We ran r2SCAN+U on Cu₂Y₂O₅ [P4₂/m, no. 84] and found that its calculated VBM–CBM gap is 1.59 eV.
We ran DFT (r2SCAN) on Pd₃BaSi₅ [Cm, no. 8] and found that its mean atomic volume is 18.7 A^3/atom.
When Na3AlF6 [P21/c] is calculated with r2SCAN0, the ΔEf is -3.49 eV atom⁻¹. Experimentally, Na3AlF6 (P21/c) has a formation enthalpy of -3297 kJ/mol (cryolite, monoclinic, 298 K).
When Cu₂Ba₃O₅ [Pmmn, no. 59] is calculated with DFT (r2SCAN), the calculated VBM–CBM gap is 0.71 eV.
We ran r2SCAN+rVV10 on WMg₃P₄ [P1̄, no. 2] and found that its mass per unit volume is 4.29 g/cm^3, its E_compound − E_competing phases is 126 meV per atom and its crystal binding energy relative to isolated atoms is 4.04 eV atom⁻¹.
We ran r2SCAN+rVV10 on InNi₃P₅ [P2/m, no. 10] (spin polarisation off) and found that its mass per unit volume is 5.63 g/cm^3, its crystal binding energy relative to isolated atoms is 4.22 eV atom⁻¹ and its density of states at the Fermi energy is 0.324 per eV per atom.
We ran r2SCAN+rVV10 on SrB₂O₅H₂ [P31m, no. 157] and found that its mass per unit volume is 3.93 g/cm^3, its E_compound − E_competing phases is 198 meV per atom and its crystal binding energy relative to isolated atoms is 5.57 eV atom⁻¹.
We ran DFT (r2SCAN) on CoK₂O₃ [Cmcm, no. 63] and found that its calculated minimum direct band gap is 1.30 eV.
When Y₃LaH₆ [R3̄m, no. 166] is calculated with r2SCANh, the ΔEf is -0.70 eV atom⁻¹.
We ran r2SCAN+rVV10 on Al₂TeS₄ [I4/m, no. 87] and found that its mass per unit volume is 3.20 g/cm^3 and its crystal binding energy relative to isolated atoms is 4.06 eV atom⁻¹.
When RuCo₃Sc₂ [R3̄m, no. 166] is calculated with DFT (r2SCAN), the site magnetic moment (max.) is 1.71 Bohr magnetons, the μ_0M_s is 0.60 T and the magnitude of the spin polarization at the Fermi level is 54 %.
When MgCuO₂ [C2/m, no. 12] is calculated with r2SCAN+U (remark: with a gain too small to trust), the magnitude of the spin-spiral wave vector q is 308 ° per nm, the spin-spiral wavelength λ is 12 angstrom and the deviation from collinearity of the nearest mutually rotated spins in the spin spiral is 82 deg.
We ran DFT (r2SCAN) on K₅Ga₂O₈N [P6̄2c, no. 190] and found that its mean atomic volume is 16.2 A^3/atom.
When Pd₆VHf [Fm3̄m, no. 225] is calculated with DFT (r2SCAN), the shear modulus G is 89 GPa and the Young's modulus E is 231 GPa.
We ran DFT (r2SCAN) on FeNb₂(1 0 2) [I4/mmm, no. 139] and found that its surface energy σ is 2.54 J m⁻².
When the (001) surface of Y2VMnC3 [C2/m] is calculated with DFT (r2SCAN), the surface energy σ is 1.52 J m⁻².